Calculated properties

Q: What does HSE06 give for substitutional N at the O site in a-InGaZnO with In:Ga:Zn = 1:3:2 (mean over sites) (remark: a learned potential made the glass; not checked against measurements, and a related check on crystals missed; a single hole may be bound too weakly)?
A: The effective correlation energy U_eff is 0.03 eV.

Task: estimate the a collision-limit estimate on PBE0-D3(BJ) result for the gas-phase reaction AlH2(OEt) → AlH(OEt) + H (remark: not checked against measurements).
Answer: upper bound on log10(k∞/s⁻¹) at 200 °C -20.0, upper bound on log10(k∞/s⁻¹) at 300 °C -13.6 and upper bound on log10(k∞/s⁻¹) at 400 °C -9.1